Task: estimate the r²SCAN result for a Ga dangling bond (backed by two As and one O) with Ge in place of the Ga near the interface of Al2O3 on cation-terminated In0.5Ga0.5As(001) (0.4 Å into the In0.5Ga0.5As from interface 1, the upper cation-terminated (001) face of In0.5Ga0.5As against Al2O3) (remark: one site in one model; not checked against measurements).
Answer: passivation reaction energy (negative if exothermic) exchanging atoms with Ge and α-Ga (Fermi level at mid-gap of In0.5Ga0.5As) 0.64 eV